hybrid DFT (HSE06) gives InGaAl2N3As (No. 6) a cell volume per atom of 14.3 A^3/atom.
LAK predicts that Rb2CdZnBi2 (P-6m2) has a heat of formation of -0.40 eV/atom.
PET-OMAD-S (machine-learned potential) gives Sr2BaBN3 (P4/mmm) a lowest zone-center optical phonon frequency (negative if imaginary) of 60.08 cm^-1.
DFT (r2SCAN) gives HfZrCo2Zn (Imm2) (+0.75% uniaxial strain along [010]) a DOS within ~0.2 eV of EF of 0.846 states/eV per atom, a strain energy Es of 0.578 meV per atom and a uniaxial tensile stress (negative in compression) of 1.483 GPa.
hybrid DFT (HSE06) gives Li2Ga (No. 63) (under uniaxial strain of -2% in the [010] direction) a lowest zone-center optical phonon frequency (negative if imaginary) of 72.92 cm^-1.
HISS predicts that Mg2HfZn6 (No. 191) has a DOS within ~0.2 eV of EF of 0.389 states/eV per atom.
optPBE-vdW gives ZrTi2VGe2 (No. 99) a cell volume per atom of 16.9 A^3/atom.
DFT-PBEsol gives CuTl3P2Te2 (No. 115) a heat of formation of 0.07 eV/atom.
AM05 gives Co2NbSi2 (No. 139) a DOS within ~0.2 eV of EF of 0.498 states/eV per atom.
hybrid DFT (HSE06) predicts that BePb3Sn2Te6 (No. 12) has a calculated E_gap of 0.47 eV.
optB88-vdW predicts that Pd2CuIn (No. 139) has a DOS within ~0.4 eV of EF of 0.278 states/eV per atom.
PET-OMat-S (machine-learned potential) gives AuGeAs (No. 160) an incompressibility of 50 GPa.
mBJ predicts that Li2CdSnTeSe3 (No. 8) (remark: doubtful) has an orientationally averaged effective hole mass (harmonic average) of 0.643 mₑ.
PET-OMAD-S (machine-learned potential) gives CsRbCa2AsSb (No. 99) an incompressibility of 19 GPa.
DFT-PBEsol gives Pt2Te (P63/mmc) (+1.5% uniaxial strain along [1-100]) a cell volume per atom of 19.2 A^3/atom.
r2SCAN+D3(BJ)-ATM predicts that KInO2 (No. 194) has a heat of formation of -1.86 eV/atom.